Computed values

Task: estimate the the learned potential PET-OMat (on structures that it relaxed and DFT didn't) result for EuNbO4 (P2/c) (ion: He, by: interstitial).
Answer: He interstitial migration barrier (MLIP) 1.38 eV and E_m (He_i, 3D, MLIP) 2.04 eV